DFT results

At the r²SCAN level, HgZn2Si3As6(012) surface in C2 shows a surface energy of 0.71 J/m². At the r²SCAN level, Mg7Pt23Au4(010) surface in Cmmm shows a surface energy of 0.92 J/m². At the r²SCAN level, a (11-26) slab of SrThO3 (strontium thorate) in R3c shows a surface energy of 1.21 J/m². At the r²SCAN level, IrCuGa2(221) surface in Cmme shows a surface energy of 1.36 J/m². At the r²SCAN level, the (10-11) surface of Ge3Te5 in P-3m1 shows a surface energy of 0.03 J/m². At the r²SCAN level, YNi3Cu2(10-10) surface in P6/mmm (no spin) shows a surface energy of 1.90 J/m². At the r²SCAN level, Cu14Hg3Si7Se24(01-1) surface in P1 (remark: perhaps lowered by a distortion) shows a surface energy of 0.27 J/m². According to r²SCAN, a (101) slab of Ca2Al2O5 (dicalcium aluminate) in Pmna has a surface energy of 0.69 J/m². At the r²SCAN level, Na4IrPt6Ga6(100) surface in Im-3m shows a surface energy of 0.99 J/m². At the r²SCAN level, a (100) slab of kukharenkoite-(La) (Ba2La(CO3)3F) shows a surface energy of 0.41 J/m². According to r²SCAN, NiRhBi4(101) surface in P2/m (no spin) has a surface energy of 0.78 J/m². At the r²SCAN level, Sr2Si3O8(10-2) surface in P2_1/c (remark: perhaps lowered by a distortion) shows a surface energy of 0.93 J/m². According to r²SCAN, OsIrSiP3(010) surface in Pm has a surface energy of 1.78 J/m². According to PBEsol, Ir4BeB2P(102) surface in I4/mcm has a surface energy of 1.27 J/m². At the r²SCAN level, a (001) slab of AgSbO3 (silver antimonate) in Cmce shows a surface energy of 0.35 J/m². At the r²SCAN level, the (010) surface of K4RuSb3F24 in Pmmm shows a surface energy of 0.16 J/m².